crystal	space group	system	functional	result
SbBN2	C2/m	under biaxial strain of -2.4% in the (100) plane	rVV10	unit-cell edge length a 16.34 Å; unit cell dimension b 2.786 Å; unit-cell edge length c 4.879 Å; crystallographic density Dx 4.872 g/cc; mean distance to the closest neighbouring atom 1.611 Å; min. Sb–1NN distance 2.016 Å
Gd3Ni3Sb4	Fdd2	-	PBE+U	unit-cell edge length a 13.49 Å; unit cell dimension b 13.51 Å; unit-cell edge length c 9.547 Å
Hg3Cd3STe5	Pmmm	-	SevenNet-l3i5 (machine-learned potential)	V/N 28 Å³ per atom
Li3Co4BiO8	C2/m	-	PBE+U	unit-cell edge length a 10.39 Å; unit cell dimension b 6.194 Å; unit-cell edge length c 6.212 Å; lattice angle β of the conventional cell 125.4 °